DFT results

PBEsol + non-self-consistent spin-orbit coupling on rescaled r2SCAN geometries run on IrAl (space group Pm-3m), free-standing 0.8 nm diameter [110] nanowire, 16 atoms per repeat, as Al8Ir8, 300 K, current along the wire (remark: not checked against measurements) finished: ballistic conductance (Fermi level shifted by -0.2 eV) = 4.21 G₀, ballistic conductance (Fermi level shifted by -0.1 eV) = 3.98 G₀, ballistic conductance (Fermi level shifted by +0.1 eV) = 3.68 G₀, ballistic conductance (Fermi level shifted by +0.2 eV) = 4.98 G₀